First-principles data

Al$_5$Ni$_2$Pt$_2$Ru (No. 99), tin incorporated on the aluminum sublattice (site 2 of 5), dopant: Sn, 20% by r2SCAN → unit-cell edge length a 3.044 Å, lattice parameter c 15.06 Å, average distance from the dopant site to its 14 nearest neighbors 2.990 Å, relative change in mean atomic volume 6.343 %
Nb$_3$B$_4$ (No. 12), silver incorporated on the niobium sublattice (12-fold site), 1 of 15 replaced by r2SCAN → unit-cell edge length a 4.584 Å, unit-cell parameter b 14.06 Å, lattice parameter c 3.138 Å, average distance from the dopant site to its 12 nearest neighbors 2.511 Å, relative change in mean atomic volume 0.739 %
Ni3In (Pm-3m), Mn substituting for In, 1 in 8 by PBEsol → unit-cell edge length a 3.660 Å, average distance from the dopant site to its 12 nearest neighbors 2.508 Å, relative change in mean atomic volume -1.834 %
Na3LiI4 (Cmmm), Cd substituting for Na (site 2 of 2), 1 in 12 by HSE06 → unit-cell edge length a 9.057 Å, unit-cell parameter b 12.78 Å, lattice parameter c 4.513 Å, average distance from the dopant site to its 6 nearest neighbors 3.255 Å, relative change in mean atomic volume 0.941 %